{"formula": "single-layer CuYP2Se6 with the CuInP2S6 structure", "case": "coherent polarization reversal at fixed lattice", "xc": "DFT-PBEsol", "remark": "not checked against measurements", "ferroelectric switching barrier [meV per 10-atom cell]": 10.13}
{"formula": "single-layer CuSbP2Se6 with the CuInP2S6 structure", "case": "coherent polarization reversal at fixed lattice", "xc": "DFT (LDA)", "remark": "not checked against measurements", "ferroelectric switching barrier [meV per 10-atom cell]": 27.84}